compound	case	method	potential energy gain after 9.08 fs [eV]	potential energy gain after 19.01 fs [eV]	potential energy gain after 30.87 fs [eV]	potential energy gain after 45.36 fs [eV]	potential energy gain after 61.03 fs [eV]	potential energy gain after 80.77 fs [eV]
bare buckled-dimer Si(100)-p(2×2) + F (1.7 nm⁻²)	recoil ejection of SiF from the surface, 8.285 eV center-of-mass recoil of SiF along the outward normal, with its Si atom 1.51 Å below the highest atom and 3 Si-Si bonds to the substrate, cell area 1.18 nm², T = 0 K, one trajectory	r²SCAN molecular dynamics	0.97	2.86	4.33	5.01	5.48	5.96